1. reaction cymene* + O* → cyclo[C(C(CH3)2)CHCHC(CH3)CHCH]* + OH* on Ru(10-11), cymene: p-cymene: rev-vdW-DF2 (remark: the barrier may be too low, as DFT didn't follow the whole path) C-H distance in the transition state (breaking bond) 1.48 Å, H-O distance in the transition state (forming bond) 1.15 Å, magnitude of the transition state's imaginary frequency (rigid slab) 945 cm-1, net Bader charge on the adsorbate in the transition state -0.97 e, zero-point correction to the forward barrier -0.12 eV
2. reaction Rh(EtCp)(CO)2* + O* → Rh(cyclo[C(CHCH3)CHCHCHCH])(CO)2* + OH* on Rh(111): rev-vdW-DF2 (remark: the barrier may be too low, as DFT didn't follow the whole path) C-H distance in the transition state (breaking bond) 1.44 Å, H-O distance in the transition state (forming bond) 1.15 Å, magnitude of the transition state's imaginary frequency (rigid slab) 949 cm-1, net Bader charge on the adsorbate in the transition state -0.63 e, zero-point correction to the forward barrier -0.16 eV
3. CH2CHC(ads) → CHCHC(ads) + H(ads) on hexagonal MoSi2(10-11) (Si termination): rev-vdW-DF2 C-H distance in the transition state (breaking bond) 1.47 Å, magnitude of the transition state's imaginary frequency (rigid slab) 875 cm-1, net Bader charge on the adsorbate in the transition state -2.33 e, zero-point correction to the forward barrier -0.15 eV
4. the reaction cyclo[CH2CH2CH2CH2CHCH]* → cyclo[CH2CH2CH2CHCHCH]* + H* on Mo(111): rev-vdW-DF2 C-H distance in the transition state (breaking bond) 1.49 Å, magnitude of the transition state's imaginary frequency (rigid slab) 838 cm-1, net Bader charge on the adsorbate in the transition state -0.87 e, zero-point correction to the forward barrier -0.12 eV
5. reaction (EtCp)* → cyclo[C(CHCH3)CHCHCHCH]* + H* on Si-terminated CoSi2(111): rev-vdW-DF2 (remark: the barrier may be too low, as DFT didn't follow the whole path) C-H distance in the transition state (breaking bond) 1.79 Å, magnitude of the transition state's imaginary frequency (rigid slab) 312 cm-1, net Bader charge on the adsorbate in the transition state -1.43 e, zero-point correction to the forward barrier -0.18 eV
6. elementary step C2H5* + O* → C2H4* + OH* on Ni(111): rev-vdW-DF2 C-H distance in the transition state (breaking bond) 1.50 Å, H-O distance in the transition state (forming bond) 1.31 Å, magnitude of the transition state's imaginary frequency (rigid slab) 1559 cm-1, net Bader charge on the adsorbate in the transition state -0.93 e, zero-point correction to the forward barrier -0.18 eV
7. bond scission of adsorbed CHNH that gives CNH* and H* on iridium (111): rev-vdW-DF2 C-H distance in the transition state (breaking bond) 1.38 Å, magnitude of the transition state's imaginary frequency (rigid slab) 514 cm-1, net Bader charge on the adsorbate in the transition state -0.36 e, zero-point correction to the forward barrier -0.16 eV
8. elementary step CH2CHC* + * → CHCHC* + H* on RuAl(100) with Al termination: rev-vdW-DF2 C-H distance in the transition state (breaking bond) 1.56 Å, magnitude of the transition state's imaginary frequency (rigid slab) 1189 cm-1, net Bader charge on the adsorbate in the transition state -2.46 e, zero-point correction to the forward barrier -0.16 eV